First-principles data

With rev-vdW-DF2, we obtain for LaInTe2 [I41/amd] a net magnetic moment μ of 0.0 Bohr magnetons per atom.
Calculations on V3Sn2 [R-3m] with r²SCAN yield a net magnetic moment μ of 0.0 Bohr magnetons per atom.
Calculations on ThFe2 [P63/mmc] with r²SCAN (remark: the magnetic order is undecided) yield a net magnetic moment μ of 1.5 Bohr magnetons per atom.
With GGA-PBEsol, we obtain for MnP-type VS a net magnetic moment μ of 0.0 Bohr magnetons per atom.
Calculations on GeSeS2 [R-3] with r²SCAN yield a net magnetic moment μ of 0.0 Bohr magnetons per atom.
With r²SCAN, we obtain for MgBeH4 [Cmcm] a net magnetic moment μ of 0.0 Bohr magnetons per atom.
Calculations on Ni2Al2Si [P3m1] with r²SCAN yield a net magnetic moment μ of 0.0 Bohr magnetons per atom.
With r²SCAN, we obtain for Ba2LaAg2 [Cmcm] a net magnetic moment μ of 0.0 Bohr magnetons per atom.